DFT results

amorphous InGaZnO4, O atom (bonded to 3 In and 1 Zn at 2.08 to 2.13 Å), defect-free, quenched sample 6 by r2SCAN with semicore states (remark: such values missed their lab check; a learned potential made the glass) → ¹⁷O C_Q 1.85 MHz